[HSE06@PBE] SbBiSeTe2 (R3m), isolated sheet, 1 layer (remark: doubtful): E_vac − E_VBM = 5.25 eV